DFT results

According to HSE06, orthorhombic Mn2SiSe4 (No. 65) has a K0 of 55 GPa.
According to SevenNet-0 (machine-learned potential), Ca3Al3Si2TaO14 (P321) has a K0 of 100 GPa.
According to PBEsol, rhombohedral Sc2HfN2 (No. 166) has a K0 of 146 GPa.
According to PBEsol, TaP4 (C2/c) has a K0 of 134 GPa.
At the PBEsol level, orthorhombic In3NP2 (No. 44) shows a K0 of 82 GPa.
According to PET-OMat-S (machine-learned potential), cubic Rb3AlH6 (No. 225) has a K0 of 21 GPa.
According to HSE06, cubic LaAgZn2 (No. 216) has a K0 of 62 GPa.
According to PBEsol, monoclinic ordered BeCdSe0.5S1.5 (No. 6) has a K0 of 70 GPa.